Simulation summary

* Ca4Bi2O9 (space group P-3c1): derived from HSE06, and from the study of self-trapping (r2SCAN, with the carrier's self-interaction removed), with any spin-orbit correction calculated E$_g$ (incl. any SOC shift) − small electron polaron level depth 1.91 eV
* monoclinic Sn$_3$WO$_6$ (space group C2/c, No. 15): derived from HSE06, and from the study of self-trapping (r2SCAN+rVV10, with the carrier's self-interaction removed), with any spin-orbit correction calculated E$_g$ (incl. any SOC shift) − small electron polaron level depth 1.67 eV
* mullite-type Bi$_2$Al$_4$O$_9$: derived from HSE06, and from the study of self-trapping (r2SCAN, with the carrier's self-interaction removed), with any spin-orbit correction calculated E$_g$ (incl. any SOC shift) − small electron polaron level depth 2.84 eV
* orthorhombic ordered Hf$_{0.5}$Ti$_{0.5}$O$_2$ (space group P2$_1$2$_1$2, No. 18): derived from HSE06, and from the study of self-trapping (r2SCAN, with the carrier's self-interaction removed), with any spin-orbit correction calculated E$_g$ (incl. any SOC shift) − small electron polaron level depth 3.11 eV
* monoclinic Ca$_2$MgWO$_6$ (space group P2$_1$/c, No. 14): derived from HSE06, and from the study of self-trapping (r2SCAN, with the carrier's self-interaction removed), with any spin-orbit correction calculated E$_g$ (incl. any SOC shift) − small electron polaron level depth 3.39 eV
* CTGS (Ca$_3$Ga$_3$TaSi$_2$O$_{14}$): derived from HSE06, and from the study of self-trapping (r2SCAN, with the carrier's self-interaction removed), with any spin-orbit correction calculated E$_g$ (incl. any SOC shift) − small electron polaron level depth 3.96 eV
* Sr2CaMoO6 (space group P21/c): derived from HSE06, and from the study of self-trapping (r2SCAN, with the carrier's self-interaction removed), with any spin-orbit correction calculated E$_g$ (incl. any SOC shift) − small electron polaron level depth 2.64 eV
* sanmartinite (ZnWO$_4$): derived from HSE06, and from the study of self-trapping (r2SCAN, with the carrier's self-interaction removed), with any spin-orbit correction calculated E$_g$ (incl. any SOC shift) − small electron polaron level depth 3.84 eV